First-principles data

## B- and P-doped silica glass with B:P:Si = 3:2:14 (simulated as Si28B6P4O75), reaction B-O + HCl → B-Cl + H-O of one molecule with one B-O bond, at one 1.35 Å bond selected for low product energy, attacked B coordinated by 3 O, leaving O by 1 B and 1 Si, B–O–Si angle 134°
PBE0-D3(BJ) on r²SCAN+rVV10 geometries results
remark: barely checked against measurements; the glass is a bond-switching model; probably about 0.2 eV too low, to judge by coupled cluster on molecules; the attacked bond doesn't fully break
transition-state energy relative to the gas-phase molecule and pristine glass: 0.85 eV
activation energy E_a from the lowest-energy pre-reaction state at the bond: 0.85 eV

## reaction SiCl* → Cl* + Si* on Si-terminated C49-TiSi2(021) (axes a < c < b)
rev-vdW-DF2 results
remark: not checked against measurements
Δ_rE for separately adsorbed species: -0.18 eV

## wet-chemical oxidation of the Ga-As bond in GaAs (Ga(OH)2(H2O)-AsH2 cluster) by aqueous H2O2 containing H3O⁺, extra explicit H2O: 3, etchant: 1 M and preassociated, oxidation: multistep
ωB97M-V/SMD//B3LYP-D4 results
remark: this method missed its lab check; includes the metal's uptake of water; the metal may hold too few waters
Gibbs free energy of association of the separated reactants into the reactant complex at 25 °C: -35.2 kJ mol⁻¹
Gibbs energy of the first intermediate relative to the separated reactants (with the bond whole and no new group other than water on the metal after the oxidant has split, 25 °C): -271.7 kJ/mol
Gibbs energy of the second intermediate relative to the separated reactants (with the bond whole and no new group other than water on the metal after the oxidant has split, 25 °C): -312.9 kJ/mol
G(TS3, Ga-As breaking) − ΣG(isolated reactants) at 25 °C: -290.3 kJ mol⁻¹
relative Gibbs energy of the post-reaction complex (25 °C, separated reactants as zero): -350.5 kJ mol⁻¹

## bilayer of α-In2Se3-type Ga2S3 (fourfold side up) on α-In2Se3-type Ga2S3 (fourfold side down) sliding from AbBcA BaCcB to AbBcA CbAaC stacking, atomic planes listed from the bottom, A/B/C for anions and a/b/c for cations
optB86b-vdW results
remark: not checked against measurements; sensitive to the choice of valence shells
shear DW energy (FK model): 0.702 eV/nm
tensile domain-wall energy per unit length in the FK model: 1.283 eV/nm
width of a tensile stacking boundary according to the Frenkel-Kontorova model: 7.11 nm

## t-phase (P42/nmc) Hf0.5Zr0.5O2 with Y and Sc dopants on 3.12% and 3.12% of the cation sites and compensating vacancies on 1.56% of the O sublattice, stress-free, Hf15Zr15YScO63 SQS supercell, one configuration
DFT-LDA results
remark: not checked against measurements
smallest pseudocubic lattice constant: 5.023 Å
middle pseudocubic lattice parameter: 5.026 Å
length of the longest pseudocubic cell edge: 5.093 Å

## densified amorphous SiO2, one CO molecule, at one cell's bottleneck, in a ring of 8 Si and 8 O atoms, centred 1.67 Å from the nearest atom of the undisturbed glass, closest contact C to O 2.42 Å
r²SCAN on r²SCAN+rVV10 geometries results
remark: not checked against measurements; the glass is a bond-switching model
gas permeation barrier, taken as the maximum insertion energy along the easiest path through the glass with respect to the free gas: 1.91 eV
percolation barrier for diffusion through the glass, measured from the deepest site: 1.84 eV

## Ta(NH2)F2* → TaF2* + NH2* on TaN(10-11) (ε phase, N-term.)
harmonic transition-state theory on RPBE//rev-vdW-DF2 results
log₁₀ of the forward rate constant k_f (s⁻¹) at 200 °C: 7.1
log₁₀ of the forward rate constant k_f (s⁻¹) at 300 °C: 8.1
log₁₀ of the forward rate constant k_f (s⁻¹) at 400 °C: 8.8
log10 of the reverse reaction rate per site in s⁻¹ at unit coverages and 300 °C: 5.8

## dimerized Si(100)-(2×1) surface saturated with one H atom per dimer atom, reaction PCl3 → PCl2* + Cl* (opening one of the surface's Si-Si bonds), 1.18 nm² surface unit cell
HSE06-D3(BJ)//r²SCAN+rVV10 results
remark: r2SCAN+rVV10 missed its lab check on barriers
barrier height measured from the adsorbed state: 1.47 eV
apparent activation energy relative to the separated reactants: 1.00 eV

## hydroxylated wurtzite ZnO(0001) with a bridging OH density of 5.6 × 10¹⁴ cm⁻², Hf atom (in C6H18HfN3; bonded to 3 N, and to 2 O of the surface) of the adsorbed product of the step O-H* + Hf(NMe2)4 → O-Hf(NMe2)3* + HNMe2, surface coverage 0.92 nm⁻²
HSE06 ΔSCF on r²SCAN+rVV10 geometries results
remark: its lab check passed, but had no case like this; the slab has an unscreened polarization field; the slab's own field lowers the top's lines by roughly 0.2 eV against the substrate's; its calibration, in a metal, may not carry over; the product may have lower forms; less sure for a transition metal in a compound
E_B(Hf 4f7/2) (adsorbate-free surface E_vac = 0, calibrated to one experimental line): 18.47 eV

## electron-induced heterolytic cleavage SnH3(SiH3) → SnH2(SiH3)⁺ + H⁻ in the gas phase
PBE0-D3(BJ)//ωB97X-D3(BJ) results
remark: not checked against measurements
reaction threshold energy from thermochemistry at 0 K: 9.64 eV

## layered hexagonal (held flat) GaN with B on 8.33% of the cation sites, clamped to the wurtzite phase's (0001) plane at -2% biaxial strain, one quasi-random Ga44B4N48 cell
DFT (PBEsol) results
remark: the same calculation in HSE06 missed its lab check
calculated electronic band gap (counting any defect levels): 1.93 eV

## the reaction CH2NH* → CHNH* + H* on Cu(111)
RPBE//rev-vdW-DF2 results
remark: not checked against measurements
Δ_rE for separately adsorbed species: 0.73 eV

## the gas-phase oxidative addition Ru(tmm)(CO)2 + N2H4 → Ru(NH2)2(tmm)(CO)2, tmm: trimethylenemethane
ωB97M-V on a saddle from the learned potential OrbMol-v2 results
remark: not checked against measurements; DFT didn't confirm this saddle
transition-state electronic energy relative to the separated reactants (triplet path): 221.6 kJ/mol

## gas-phase ligand-exchange reaction AlH(CH3)2 + SiH2I2 → AlH(CH3)I + SiH2ICH3
ωB97M-V//ωB97X-D3(BJ) results
remark: not checked against measurements
reaction enthalpy ΔH_r (298 K): -85.8 kJ mol⁻¹
molar Gibbs energy change on reaction at 100 °C and a pressure of 1 bar: -87.6 kJ mol⁻¹
molar Gibbs energy change on reaction at 200 °C and a pressure of 1 bar: -88.6 kJ mol⁻¹
molar Gibbs energy change on reaction at 300 °C and a pressure of 1 bar: -89.6 kJ mol⁻¹
molar Gibbs energy change on reaction at 400 °C and a pressure of 1 bar: -90.7 kJ mol⁻¹

## the reaction H2* + Br* → HBr* + H* on Al-terminated Al3Ta(110)
rev-vdW-DF2 results
remark: not checked against measurements
Δ_rE for separately adsorbed species: 1.54 eV

## a-InGaZnO4 at a low density of 4.75 g/cm³, Zn atom (neighbours O at 1.89, 1.95, 2.00 and 2.01 Å; nearest metal Zn at 2.97 Å; 3.65 Å from the defect) at an O vacancy (charge +2; the missing O was bonded to 1 In, 1 Ga and 1 Zn; nearest metals Zn at 1.7 Å, In at 2.3 Å, Ga at 2.3 Å, Ga at 3.3 Å and Zn at 3.5 Å)
r2SCAN meta-GGA results
remark: not checked against measurements; a learned potential made the glass; without the cell's charged background, about 0.2 eV higher per unit of positive charge; with the core hole its sign may differ
Zn 1s binding energy shift in the initial-state approximation, relative to the Zn mean in the pristine film: -0.04 eV
initial-state Zn 1s core-level binding energy shift relative to the same atom in the defect-free structure: 0.57 eV

## RuAl(110) with a terrace Cl coverage of 6.0 nm⁻², etch step *AlCl + *Cl → AlCl2(g) (the Al is an adatom, and takes Cl from the terrace), surface unit cell of 1.00 nm²
RPBE//r²SCAN+rVV10 results
remark: not checked against measurements; its electronic state is in doubt; r2SCAN+rVV10's magnetism here may be an artefact
ΔE_rxn (to adsorbed products): -0.02 eV

## cation-codoped polar orthorhombic ZrO2 containing Sc (3.12% of cation sites) and Ta (3.12% of cation sites), stress-free, Zr30ScTaO64 SQS supercell, one configuration
DFT-LDA results
mean static relative permittivity at constant strain: 24.7
κ along the long axis a (static, fixed strain): 21.4
clamped static relative permittivity along b: 26.9
polar-axis (c) static dielectric constant, strain-clamped: 25.6

## Mo3Si (trimolybdenum silicide) [Pm-3n], Si-site Pt
r2SCAN meta-GGA results
remark: not checked against measurements
formation energy relative to the most stable Pt site in the extreme Mo-rich limit, where a native defect has zero formation energy: 0.00 eV
formation energy relative to the most stable Pt site in the extreme Si-rich limit, where a native defect has zero formation energy: 0.98 eV
relative formation energy of Pt (most stable site = 0) at chemical potentials midway between the two limits: 0.00 eV

## Zr substituting for Al at the Σ3 (112)[1-10] symmetric tilt grain boundary in CsCl-type NiAl, one solute atom per 0.80 nm²
RPBE results
remark: not checked against measurements
energy change on moving the solute from a substitutional site in bulk NiAl to the most stable segregation site: -0.14 eV

## AlMe3 adsorbed on bare zinc-blende ZnS(110), associative (non-dissociative) adsorption at 0.82 nm⁻²
RPBE-D3//r²SCAN+rVV10 results
remark: the same calculation in r2SCAN+rVV10 missed its lab check; counts from the monomer, though the vapour can be largely dimers
adsorption energy (negative if bound): -0.91 eV

## La2TeI2 [R-3m], geometry optimized at the r²SCAN level
r²SCAN + SOC results
remark: without dispersion, so weakly bound layers or chains may lie too far apart
ρ₀λ product along a (constant mean free path approximation): 24.6 ×10⁻¹⁶ Ω m²
resistivity–mean free path product for transport along c, constant-λ approximation: 7650 ×10⁻¹⁶ Ω m²
ρλ product (constant mean free path, from the direction-averaged conductivity): 36.8 ×10⁻¹⁶ Ω m²

## SiClF2 adsorbed on Si-terminated MnP-type RhSi(011) (axes b < a < c)
optB88-vdW//rev-vdW-DF2 results
remark: the same calculation in rev-vdW-DF2 missed its lab check; some starts fell apart, so it may be short-lived
ΔE_form (ref. HF(g), SiH4(g), HCl(g), H2(g)): -4.59 eV

## non-crystalline In-Ga oxide of metal composition In:Ga = 1:2, O atom (bonded to 3 Ga; to 2 In and 2 Ga without the defect; 2.80 Å from the defect) at interstitial H (charge -1; as a hydroxyl; nearest metals Ga at 2.5 Å, In at 2.6 Å, Ga at 2.7 Å, In at 2.7 Å and In at 3.5 Å)
LAK on r²SCAN geometries results
remark: such values missed their lab check; a learned potential made the glass; metals trap two of the electrons, and in HSE06 such forms are almost never as stable as charge +1; includes a lasting rearrangement of the glass
¹⁷O quadrupolar coupling constant C_Q: 4.64 MHz